DFT results

CoNi2Si6 (Immm, No. 71), -1.5% biaxial strain in the (001) plane, other dimensions held
functional: DFT-r2SCAN
electronic density of states near the Fermi level (within about 0.2 eV): 0.115 states/eV per atom

SnCdSe2, sheet, on the lattice of SnHgSe2
functional: HSE06@PBE
remark: doubtful
ionization potential: 5.90 eV

open-framework elemental silicon (Si24) (Cmcm, No. 63)
functional: Stillinger-Weber (force field)
isotropic shear modulus μ (Hill approximation): 35.53 GPa
polycrystalline Young's modulus (Hill): 93.89 GPa
Poisson's ratio (Hill): 0.321
empirical Vickers hardness estimate: 5.366 GPa
longitudinal wave speed c_L in a polycrystal: 7.994 km s⁻¹
shear sound speed (polycrystalline): 4.103 km s⁻¹
experiment: Si (Fd-3m): shear modulus 65.97 GPa (298 K), Young's modulus 163 GPa, Poisson's ratio 0.28 (298 K), longitudinal speed of sound 9.04 km/s, transverse speed of sound 5.34 km/s; Si (diamond, Fd-3m): Knoop hardness 1150 kgf/mm² (300 K)

LaBiAl2O6 (I-42m, No. 121), +3.6% biaxial strain in the (001) plane, other dimensions held
functional: MACE-MPA-0 (machine-learned potential)
strain energy: 32.34 meV/atom
direction-averaged in-plane stress σ_ip (positive for tension): 11.68 GPa

Mg3ZnO4 (Pm-3m)
functional: GW (G0W0@PBE)
calculated direct band gap: 5.510 eV

ordered W0.5Mo0.5O2 (Cm, No. 8), at 2 GPa
functional: rev-vdW-DF2
calculated direct band gap: 1.319 eV

Pb2Si4C3Ge3 (P3m1, No. 156)
functional: r2SCAN+rVV10
calculated bandgap energy: 0.00 eV

ordered Mg0.5Cd0.5S0.5Te0.5 (R3m, No. 160), -1% biaxial strain in the (11-20) plane
functional: revPBE
calculated direct band gap: 0.813 eV

SnCdSi2O6 (C2/c, No. 15)
functional: HSE06@PBE
calculated bandgap energy: 4.13 eV

MnFe3 (Pm-3m, No. 221), +1.5% biaxial strain in the (001) plane
functional: DFT-PBE
remark: doubtful
electronic density of states near the Fermi level (within about 0.2 eV): 1.682 states/eV per atom
average band velocity magnitude at E_F: 2.627 10⁵ m/s
strain energy: 5.860 meV/atom
direction-averaged in-plane stress σ_ip (positive for tension): 5.670 GPa

CaZrCo4Si4 (C2/m)
functional: PET-OMat-S (machine-learned potential)
bulk modulus B: 147 GPa

HfPtS2Se2 (P3m1, No. 156), +1% uniaxial strain along [1-100]
functional: PBE+D3(BJ)
calculated bandgap energy: 0.27 eV

Ga3BP4 (R3m, No. 160)
functional: GFN1-xTB (tight binding)
average volume per atom: 20.0 Å³ per atom

NaSn2As2 (R-3m, No. 166), -0.75% biaxial strain in the (0001) plane
functional: DFT-r2SCAN
(0001) out-of-plane strain: 0.408 %

ordered Al0.5Ga0.5 (P4/mmm, No. 123), at 2 GPa
functional: rVV10
minimum optical phonon frequency ω_min at the Γ point (imaginary modes negative): 131.3 cm⁻¹

anti-Ruddlesden-Popper Ca4Sb2O, -0.8% biaxial strain in the (001) plane
functional: PBE+D3(BJ)
calculated direct band gap: 1.081 eV